First-principles data

When the reaction RuOF4(g) + 2 CH3CH2OH(g) → Ru(s) + 2 CH3CHO(g) + 1/2 O2(g) + 4 HF(g) is calculated with ωB97M(2) with measured sublimation enthalpies (remark: the same calculation in ωB97M-V missed its lab check), the change in enthalpy on reaction, ΔH, at 298 K is -1.76 eV.
When MoO2Cl2 (g) + 3 H2 (g) = Mo (s) + 2 HCl (g) + 2 H2O (g) is calculated with CCSD(T) with measured sublimation enthalpies, the change in enthalpy on reaction, ΔH, at 298 K is -0.69 eV.